Computed values

compound & space group & case & method & MLIP-BTE ⟨κ_lat⟩ at 300 K [W/mK] & lattice thermal conductivity along the most conductive direction at 300 K from the Boltzmann transport equation with a machine-learned potential [W/mK] & κ_L along the lowest-κ direction at 300 K (MLIP, BTE) [W/mK] & κ_L,max/κ_L,min at 300 K (MLIP, BTE) & direction-averaged LTC in the isotopically pure limit at 300 K (MLP-based phonon BTE) [W/mK] & average phonon broadening relative to mode frequency at 300 K from the BTE with a machine-learning force field [%] \\
\hline
TiSnO4 & Cmm2 & temperature: 300 & Boltzmann equation in PET-MAD, on a structure that the potential relaxed and DFT didn't & 12.87 & 16.04 & 9.17 & 1.75 & 13.03 & 3.2 \\
S₃SrTe & P2₁/c, monoclinic & temperature: 300 & Boltzmann equation in PET-MAD, on a structure that the potential relaxed and DFT didn't & 0.88 & 0.99 & 0.81 & 1.22 & 0.88 & 3.9 \\